We ran DFT (r2SCAN) on an O atom (bonded to 3 In and 1 Zn; 3.56 Å from the defect) at an O vacancy holding two H (charge +2; as one H on metal and a hydroxyl; the missing O was bonded to 1 In and 3 Zn; nearest metals Zn at 1.9 Å, Zn at 1.9 Å, In at 2.4 Å, Zn at 2.5 Å and Zn at 3.0 Å) in amorphous In-Zn oxide (In:Zn = 1:3) (remark: not checked against measurements; a learned potential made the glass; without the cell's charged background, about 0.2 eV higher per unit of positive charge; with the core hole its sign may differ) and found that its O 1s binding energy shift in the initial-state approximation, relative to the O mean in the pristine film is -0.13 eV and its initial-state chemical shift of the O 1s XPS binding energy from the same atom's defect-free value is 0.23 eV.
We ran DFT (r2SCAN) on an O atom (bonded to 1 In, 2 Ga and 1 Zn; 3.17 Å from the defect) at interstitial H (charge +1; as a hydroxyl; nearest metals Ga at 2.3 Å, Zn at 2.5 Å, In at 2.7 Å, Ga at 2.7 Å and Zn at 2.8 Å) in amorphous mixed oxide of indium, gallium and zinc in the atomic proportions 2:1:1 (remark: not checked against measurements; a learned potential made the glass; without the cell's charged background, about 0.2 eV higher per unit of positive charge; with the core hole its sign may differ) and found that its O 1s binding energy shift in the initial-state approximation, relative to the O mean in the pristine film is 0.75 eV and its initial-state chemical shift of the O 1s XPS binding energy from the same atom's defect-free value is 0.22 eV.
When an O atom (bonded to 2 In, 1 Ga and 1 Zn; 2.94 Å from the defect) at an O vacancy (charge 0; the missing O was bonded to 2 In and 2 Zn; nearest metals In at 1.6 Å, In at 1.9 Å, Zn at 2.4 Å, Zn at 3.1 Å and Ga at 3.6 Å) in amorphous InGaZnO4 of low density (5.53 g/cm³) is calculated with DFT (r2SCAN) (remark: not checked against measurements; a learned potential made the glass; with the core hole its sign may differ), the O 1s binding energy shift in the initial-state approximation, relative to the O mean in the pristine film is 0.43 eV and the initial-state chemical shift of the O 1s XPS binding energy from the same atom's defect-free value is -0.02 eV.
We ran DFT (r2SCAN) on an O atom (bonded to 1 In and 2 Ga; 3.93 Å from the defect) at an O vacancy holding one H (charge +1; as H on metal; the missing O was bonded to 1 Ga and 3 Zn; nearest metals Zn at 1.7 Å, Zn at 1.9 Å, Zn at 2.1 Å, Ga at 2.7 Å and In at 3.5 Å) in amorphous In-Ga-Zn oxide (In:Ga:Zn = 1:2:1) (remark: not checked against measurements; a learned potential made the glass; without the cell's charged background, about 0.2 eV higher per unit of positive charge; with the core hole its sign may differ) and found that its O 1s binding energy shift in the initial-state approximation, relative to the O mean in the pristine film is 0.06 eV and its initial-state chemical shift of the O 1s XPS binding energy from the same atom's defect-free value is 0.26 eV.
When an O atom (bonded to 3 In and 1 Ga; to 4 In without the defect; 3.76 Å from the defect) at interstitial H (charge -1; as a hydroxyl; nearest metals In at 2.7 Å, In at 2.8 Å, In at 2.9 Å, In at 3.0 Å and Zn at 3.1 Å) in amorphous mixed oxide of indium, gallium and zinc in the atomic proportions 3:1:1 is calculated with DFT (r2SCAN) (remark: not checked against measurements; a learned potential made the glass; metals trap two of the electrons, and in HSE06 such forms are almost never as stable as charge +1; includes a lasting rearrangement of the glass; without the cell's charged background, about 0.2 eV higher per unit of positive charge; with the core hole its sign may differ), the O 1s binding energy shift in the initial-state approximation, relative to the O mean in the pristine film is -0.51 eV and the initial-state chemical shift of the O 1s XPS binding energy from the same atom's defect-free value is -0.21 eV.
We ran DFT (r2SCAN) on an O atom (bonded to 3 In and 1 Zn; 2.64 Å from the defect) at an O vacancy holding one H (charge +1; as H on metal; the missing O was bonded to 3 In and 1 Zn; nearest metals Zn at 1.9 Å, In at 2.1 Å, In at 2.2 Å, In at 2.4 Å and In at 3.6 Å) in amorphous mixed oxide of indium, gallium and zinc in the atomic proportions 4:1:1 (remark: not checked against measurements; a learned potential made the glass; without the cell's charged background, about 0.2 eV higher per unit of positive charge; with the core hole its sign may differ) and found that its O 1s binding energy shift in the initial-state approximation, relative to the O mean in the pristine film is 0.11 eV and its initial-state chemical shift of the O 1s XPS binding energy from the same atom's defect-free value is 0.30 eV.
When an O atom (bonded to 1 In and 2 Ga; 2.64 Å from the defect) at an O vacancy holding two H (charge 0; as two H on metals; the missing O was bonded to 1 In and 2 Ga; nearest metals Ga at 1.9 Å, Ga at 2.0 Å, In at 2.2 Å, In at 3.5 Å and Ga at 3.7 Å) in amorphous InGaO_x (In/Ga = 1/1) is calculated with DFT (r2SCAN) (remark: not checked against measurements; a learned potential made the glass; with the core hole its sign may differ), the O 1s binding energy shift in the initial-state approximation, relative to the O mean in the pristine film is -0.01 eV and the initial-state chemical shift of the O 1s XPS binding energy from the same atom's defect-free value is -0.15 eV.
When an O atom (bonded to 2 In, 1 Ga and 1 Zn; to 1 In, 1 Ga and 1 Zn without the defect; 2.92 Å from the defect) at interstitial H (charge +1; as a hydroxyl; nearest metals Zn at 2.3 Å, In at 2.6 Å, In at 2.6 Å, Zn at 2.6 Å and In at 3.0 Å) in amorphous mixed oxide of indium, gallium and zinc in the atomic proportions 4:2:3 is calculated with DFT (r2SCAN) (remark: not checked against measurements; a learned potential made the glass; the structure isn't a minimum in HSE06; includes a lasting rearrangement of the glass; without the cell's charged background, about 0.2 eV higher per unit of positive charge; with the core hole its sign may differ), the O 1s binding energy shift in the initial-state approximation, relative to the O mean in the pristine film is 0.60 eV and the initial-state chemical shift of the O 1s XPS binding energy from the same atom's defect-free value is 0.16 eV.